Calculations on O vacancy with added N near the amorphous SiO2/amorphous InGaZnO4 interface (d_int = 1.2 Å (in a-InGaZnO4, from interface #2)) with DFT (r2SCAN) (remark: one site in one model; includes a wider rearrangement of the stack; not checked against measurements) yield an Eb(N) at constant q = +1 (vs. free N atom, Eb > 0 means bound) of 2.80 eV.

With DFT (r2SCAN), we obtain for O vacancy with added N near the amorphous Al2O3/amorphous InGaZnO4 interface (d_int = 0.6 Å (in a-Al2O3, from interface #1)) (remark: one site in one model; a lower structure may be missing; a lower electronic state wasn't relaxed; includes a wider rearrangement of the stack; not checked against measurements) a binding energy Eb referenced to an isolated N atom, positive for a bound state, for the Fermi level at the valence band maximum of amorphous InGaZnO4 of 1.64 eV.

Calculations on O vacancy with added N near the amorphous HfO2/amorphous InGaZn4O7 interface (d_int = 0.9 Å (in a-InGaZn4O7, from interface #2)) with DFT (r2SCAN) (remark: one site in one model; not checked against measurements) yield an Eb(N) at constant q = 0 (vs. free N atom, Eb > 0 means bound) of 3.91 eV and an energy released on binding a free N atom, with the Fermi level at the conduction-band minimum of amorphous InGaZn4O7 of 4.45 eV.

With HISS, we obtain for O vacancy with added N near the amorphous HfO2/amorphous InGa3Zn2O8 interface (d_int = 0.7 Å (in a-InGa3Zn2O8, from interface #1)) (remark: one site in one model; includes a wider rearrangement of the stack; not checked against measurements) an Eb(N) at constant q = +1 (vs. free N atom, Eb > 0 means bound) of 4.13 eV.

Calculations on O vacancy with added N near the amorphous Al2O3/amorphous InGa3Zn2O8 interface (d_int = 0.3 Å (in a-InGa3Zn2O8, from interface #1)) with DFT (r2SCAN) (remark: one site in one model; includes a wider rearrangement of the stack; a lower structure may be missing; not checked against measurements) yield an Eb(N) at constant q = +2 (vs. free N atom, Eb > 0 means bound) of 2.55 eV, a binding energy Eb referenced to an isolated N atom, positive for a bound state, for the Fermi level at the valence band maximum of amorphous InGa3Zn2O8 of 4.03 eV and an energy released on binding a free N atom, with the Fermi level at the conduction-band minimum of amorphous InGa3Zn2O8 of 3.75 eV.